Measurements on RhTi2 (phase not stated) find a band gap of 0 eV (a metal, no gap). At the r²SCAN level, tetragonal RhTi<sub>2</sub> [I4/mmm] shows a calculated band gap of 0.0 eV. According to TM, a nanosheet of monoclinic PdTeI<sub>2</sub> [P2<sub>1</sub>/m] (2L) (remark: doubtful: the gap is so narrow that the bands may be crossed or inverted) has a calculated band gap of 0.1 eV. At the HSE03 level, monoclinic Pt<sub>2</sub>HfS<sub>3</sub>Se<sub>3</sub> [Cm] shows a calculated band gap of 1.2 eV. According to DFT-LDA, rhombohedral TlOsO<sub>3</sub> [R-3] (remark: doubtful: the gap is so narrow that the bands may be crossed or inverted) has a calculated band gap of 0.1 eV. According to HSE, orthorhombic BiIn<sub>2</sub>LiSeS [Imm2] has a calculated band gap of 0.0 eV. According to HSE, a (110) slab of orthorhombic In<sub>2</sub>CuLa [Cmcm] (film thickness 8.3 Å) has a calculated band gap of 0.0 eV. According to r²SCAN, a (100) slab of tetragonal Fe<sub>2</sub>Ba<sub>2</sub>OSe<sub>2</sub>F<sub>2</sub> [I4/mmm] (film thickness 4.1 Å) has a calculated band gap of 0.3 eV. According to HISS, the (0001) surface of Co2Sn3 [P63/mmc] (12.6 Å film) has a calculated band gap of 0.0 eV.